DFT results

Within r2SCAN meta-GGA, SrSn2 (R-3m) is found to have an imaginary part of the interband dielectric function at 0.5 eV of 0.44, an imaginary part of the interband dielectric function at 0.75 eV of 2.8, an imaginary part of the interband dielectric function at 1 eV of 3.8, an imaginary part of the interband dielectric function at 1.25 eV of 4.9, an imaginary part of the interband dielectric function at 1.5 eV of 7.5 and an imaginary part of the interband dielectric function at 2 eV of 21.
Within r2SCAN meta-GGA, MgNb2Pd9 (P4/mmm) is found to have an imaginary part of the interband dielectric function at 3 eV of 25 and an imaginary part of the interband dielectric function at 5 eV of 6.6.
Within r2SCAN meta-GGA, Sc5Sn2Si2 (Cmce) is found to have an imaginary part of the interband dielectric function at 0.5 eV of 47, an imaginary part of the interband dielectric function at 0.75 eV of 43, an imaginary part of the interband dielectric function at 1 eV of 32, an imaginary part of the interband dielectric function at 1.25 eV of 21, an imaginary part of the interband dielectric function at 1.5 eV of 16 and an imaginary part of the interband dielectric function at 2 eV of 15.
Sc6Pt5Zn (Immm) was studied in r2SCAN meta-GGA, where its imaginary part of the interband dielectric function at 3 eV equals 4.6 and its imaginary part of the interband dielectric function at 5 eV equals 16.
Within r2SCAN meta-GGA, YScO2 (R-3m) is found to have an imaginary part of the interband dielectric function at 0.5 eV of 27, an imaginary part of the interband dielectric function at 0.75 eV of 15, an imaginary part of the interband dielectric function at 1 eV of 12, an imaginary part of the interband dielectric function at 1.25 eV of 11, an imaginary part of the interband dielectric function at 1.5 eV of 13 and an imaginary part of the interband dielectric function at 2 eV of 6.0.
Within r2SCAN meta-GGA, CaPtAl6 (P4/mmm) is found to have an imaginary part of the interband dielectric function at 0.5 eV of 50, an imaginary part of the interband dielectric function at 0.75 eV of 32, an imaginary part of the interband dielectric function at 1 eV of 27, an imaginary part of the interband dielectric function at 1.25 eV of 20, an imaginary part of the interband dielectric function at 1.5 eV of 18 and an imaginary part of the interband dielectric function at 2 eV of 18.
Gd7Pd3 (P63mc) was studied in r2SCAN meta-GGA, where its imaginary part of the interband dielectric function at 0.5 eV equals 70, its imaginary part of the interband dielectric function at 0.75 eV equals 45, its imaginary part of the interband dielectric function at 1 eV equals 34, its imaginary part of the interband dielectric function at 1.25 eV equals 28, its imaginary part of the interband dielectric function at 1.5 eV equals 24 and its imaginary part of the interband dielectric function at 2 eV equals 14.
Within r2SCAN meta-GGA, Y4Ag2In5 (P2/m) is found to have an imaginary part of the interband dielectric function at 0.5 eV of 66, an imaginary part of the interband dielectric function at 0.75 eV of 47, an imaginary part of the interband dielectric function at 1 eV of 31, an imaginary part of the interband dielectric function at 1.25 eV of 20, an imaginary part of the interband dielectric function at 1.5 eV of 17 and an imaginary part of the interband dielectric function at 2 eV of 15.
Within r2SCAN meta-GGA, Sr3Ni2Si3 (Cmcm) is found to have an imaginary part of the interband dielectric function at 3 eV of 6.9 and an imaginary part of the interband dielectric function at 5 eV of 6.2.
Sr3Zn2In3 (Cmcm) was studied in r2SCAN meta-GGA, where its imaginary part of the interband dielectric function at 3 eV equals 12 and its imaginary part of the interband dielectric function at 5 eV equals 3.9.
Y5SbTe5 (C2/m) was studied in r2SCAN+rVV10, where its imaginary part of the interband dielectric function at 3 eV equals 7.8 and its imaginary part of the interband dielectric function at 5 eV equals 8.7.
Within r2SCAN meta-GGA, Sc3ZrCu4 (P4/mmm) is found to have an imaginary part of the interband dielectric function at 3 eV of 8.5 and an imaginary part of the interband dielectric function at 5 eV of 7.7.
Within r2SCAN+rVV10, La2Y3ScTe6 (C2/m) is found to have an imaginary part of the interband dielectric function at 3 eV of 2.8 and an imaginary part of the interband dielectric function at 5 eV of 9.5.
Within r2SCAN meta-GGA, Ti6PdPt (Pm-3) is found to have an imaginary part of the interband dielectric function at 0.5 eV of 71, an imaginary part of the interband dielectric function at 0.75 eV of 66, an imaginary part of the interband dielectric function at 1 eV of 55, an imaginary part of the interband dielectric function at 1.25 eV of 51, an imaginary part of the interband dielectric function at 1.5 eV of 42 and an imaginary part of the interband dielectric function at 2 eV of 22.
Within r2SCAN meta-GGA, InTi4N2S (P-6m2) is found to have an imaginary part of the interband dielectric function at 3 eV of 12 and an imaginary part of the interband dielectric function at 5 eV of 8.4.
Sr2GaSi3 (Pmm2) was studied in r2SCAN meta-GGA, where its imaginary part of the interband dielectric function at 0.5 eV equals 37, its imaginary part of the interband dielectric function at 0.75 eV equals 39, its imaginary part of the interband dielectric function at 1 eV equals 30, its imaginary part of the interband dielectric function at 1.25 eV equals 13, its imaginary part of the interband dielectric function at 1.5 eV equals 7.5 and its imaginary part of the interband dielectric function at 2 eV equals 4.0.
Within r2SCAN meta-GGA, Hf3Ti7Ga3Sb3 (P-62m) is found to have an imaginary part of the interband dielectric function at 0.5 eV of 50, an imaginary part of the interband dielectric function at 0.75 eV of 32, an imaginary part of the interband dielectric function at 1 eV of 32, an imaginary part of the interband dielectric function at 1.25 eV of 29, an imaginary part of the interband dielectric function at 1.5 eV of 27 and an imaginary part of the interband dielectric function at 2 eV of 22.
Mg5ZnIn6 (Immm) was studied in r2SCAN meta-GGA, where its imaginary part of the interband dielectric function at 0.5 eV equals 73, its imaginary part of the interband dielectric function at 0.75 eV equals 29, its imaginary part of the interband dielectric function at 1 eV equals 31, its imaginary part of the interband dielectric function at 1.25 eV equals 46, its imaginary part of the interband dielectric function at 1.5 eV equals 28 and its imaginary part of the interband dielectric function at 2 eV equals 24.
ZrWB2 (Amm2) was studied in r2SCAN meta-GGA, where its imaginary part of the interband dielectric function at 0.5 eV equals 40, its imaginary part of the interband dielectric function at 0.75 eV equals 46, its imaginary part of the interband dielectric function at 1 eV equals 43, its imaginary part of the interband dielectric function at 1.25 eV equals 34, its imaginary part of the interband dielectric function at 1.5 eV equals 32 and its imaginary part of the interband dielectric function at 2 eV equals 22.
Sc5TiP6 (C2/m) was studied in r2SCAN meta-GGA, where its imaginary part of the interband dielectric function at 3 eV equals 13 and its imaginary part of the interband dielectric function at 5 eV equals 9.5.
Within r2SCAN meta-GGA, GdZn2 (Imma) is found to have an imaginary part of the interband dielectric function at 3 eV of 8.9 and an imaginary part of the interband dielectric function at 5 eV of 8.5.
Ta2NbW (P4/mmm) was studied in r2SCAN meta-GGA, where its imaginary part of the interband dielectric function at 3 eV equals 18 and its imaginary part of the interband dielectric function at 5 eV equals 23.
Within r2SCAN meta-GGA, Mg3NiRu2Sn3 (P-62m) is found to have an imaginary part of the interband dielectric function at 0.5 eV of 46, an imaginary part of the interband dielectric function at 0.75 eV of 61, an imaginary part of the interband dielectric function at 1 eV of 33, an imaginary part of the interband dielectric function at 1.25 eV of 20, an imaginary part of the interband dielectric function at 1.5 eV of 18 and an imaginary part of the interband dielectric function at 2 eV of 14.
Ba2Pt4AgSb3 (P-4m2) was studied in r2SCAN meta-GGA, where its imaginary part of the interband dielectric function at 0.5 eV equals 32, its imaginary part of the interband dielectric function at 0.75 eV equals 23, its imaginary part of the interband dielectric function at 1 eV equals 17, its imaginary part of the interband dielectric function at 1.25 eV equals 14, its imaginary part of the interband dielectric function at 1.5 eV equals 14 and its imaginary part of the interband dielectric function at 2 eV equals 15.
Within r2SCAN meta-GGA, SrNi2As2 (P4/nmm) is found to have an imaginary part of the interband dielectric function at 0.5 eV of 55, an imaginary part of the interband dielectric function at 0.75 eV of 44, an imaginary part of the interband dielectric function at 1 eV of 29, an imaginary part of the interband dielectric function at 1.25 eV of 18, an imaginary part of the interband dielectric function at 1.5 eV of 12 and an imaginary part of the interband dielectric function at 2 eV of 8.7.
CaCu6Sn6 (Immm) was studied in r2SCAN meta-GGA, where its imaginary part of the interband dielectric function at 0.5 eV equals 136, its imaginary part of the interband dielectric function at 0.75 eV equals 74, its imaginary part of the interband dielectric function at 1 eV equals 52, its imaginary part of the interband dielectric function at 1.25 eV equals 49, its imaginary part of the interband dielectric function at 1.5 eV equals 40 and its imaginary part of the interband dielectric function at 2 eV equals 28.
Within r2SCAN meta-GGA, CoZnIn (Pmmm) is found to have an imaginary part of the interband dielectric function at 0.5 eV of 20, an imaginary part of the interband dielectric function at 0.75 eV of 30, an imaginary part of the interband dielectric function at 1 eV of 46, an imaginary part of the interband dielectric function at 1.25 eV of 48, an imaginary part of the interband dielectric function at 1.5 eV of 39 and an imaginary part of the interband dielectric function at 2 eV of 19.
Within r2SCAN meta-GGA, Ti4InSiN2 (P-6m2) is found to have an imaginary part of the interband dielectric function at 3 eV of 13 and an imaginary part of the interband dielectric function at 5 eV of 11.
Within r2SCAN meta-GGA, Sc2Ni2Zn3 (C2/m) is found to have an imaginary part of the interband dielectric function at 3 eV of 12 and an imaginary part of the interband dielectric function at 5 eV of 7.3.
Mg3In2Sn (Cmmm) was studied in r2SCAN meta-GGA, where its imaginary part of the interband dielectric function at 0.5 eV equals 171, its imaginary part of the interband dielectric function at 0.75 eV equals 84, its imaginary part of the interband dielectric function at 1 eV equals 28, its imaginary part of the interband dielectric function at 1.25 eV equals 14, its imaginary part of the interband dielectric function at 1.5 eV equals 8.8 and its imaginary part of the interband dielectric function at 2 eV equals 14.
CuAg8 (I4/mmm) was studied in r2SCAN meta-GGA, where its imaginary part of the interband dielectric function at 3 eV equals 1.7 and its imaginary part of the interband dielectric function at 5 eV equals 3.9.
Within r2SCAN meta-GGA, Y4AuGe8 (Pmm2) is found to have an imaginary part of the interband dielectric function at 0.5 eV of 53, an imaginary part of the interband dielectric function at 0.75 eV of 39, an imaginary part of the interband dielectric function at 1 eV of 34, an imaginary part of the interband dielectric function at 1.25 eV of 30, an imaginary part of the interband dielectric function at 1.5 eV of 29 and an imaginary part of the interband dielectric function at 2 eV of 21.